First-principles data

r2SCAN+rVV10 predicts that a (11-20) slab of copper diselenide (CuSe2) in P6_3/mmc (9.5 Å thick) has a work function of 5.28 eV.
PBEsol predicts that a (001) slab of gamma-MoNi3 (13.2 Å thick) has a work function of 4.57 eV.
r2SCAN+SOC gives the (11-20) surface of La3N2S in P-3m1 (7.6 Å film) a work function of 2.64 eV.
r2SCAN gives a (010) slab of gadolinium monosilicide (GdSi) in Pnma (5.8 Å thick) a work function of 3.42 eV.
HSE06+D3(BJ) gives a 2D slab of Zr3NbTe8 in R-3m (layer number N = 1) (remark: doubtful) a work function of 4.82 eV.
SG4 gives a (100)-oriented film of CaMgPd (approx. thickness 14 Å, In instead of the outermost Mg) a work function of 3.81 eV.
LDA predicts that a 2D slab of Hf2ZrSe4Te2 in Cm (2-layer) has a work function of 5.17 eV.
HSE06 predicts that the (10-10) surface of LaAu2ZnGa2 in P-3m1 (11.4 Å film) has a work function of 4.39 eV.